1. CePt2Al3 [P6/mmm]: DFT (LDA) volume per atom 17.2 Å3/atom